First-principles data

[BEEF-vdW] CoTi4 (100) (space group I4/m), 10.5 Å slab: work function φ = 3.79 eV
[HSE] Ru2Si2Zr (space group I4/mmm), Vac_Ru⁰ defect, 25 atoms per supercell, pure elements as reference (remark: doubtful: it includes the strain energy of another functional's geometry): defect formation enthalpy ΔH_f = 2.75 eV
[HSE] ordered Ba0.5Sr0.5Se0.5Te0.5 (space group R3m): calculated smallest direct gap = 3.005 eV
[HSE] CaMgSb2 (space group Pmmn), neutral H interstitial, 32-atom cell: calculated occupied-unoccupied gap = 0.000 eV
[DFT-LDA] AsBi3S6 (space group Cmc21): calculated widest band gap in the vicinity of the Fermi level = 1.301 eV, calculated occupied-unoccupied gap = 1.301 eV
[r2SCAN+D3(BJ)] Mo4ReS5Se5 (space group P1), As_Se defect (site 4 of 5), 1 out of 10 (remark: doubtful: the cells may differ in a second way, such as a distortion that only some of them made, so their differences needn't come from the stated change): mean density of states in a window of roughly ±0.4 eV centred on E_F = 0.085 states/eV per atom, spin polarization near the Fermi level = 13.60 %, total spin moment per cell = 0.997 μB, largest local magnetic moment (spin contribution) = 0.363 μB
[TM] HfN4NbZr2 (11-20) (space group R-3m), 4.8 Å slab (remark: doubtful: it includes the strain energy of another functional's geometry): specific surface energy = 2.99 J m-2
[r2SCAN+rVV10+SOC] ScTiPd2 (space group P4/mmm): mean density of states in a window of roughly ±0.4 eV centred on E_F = 1.036 states/eV per atom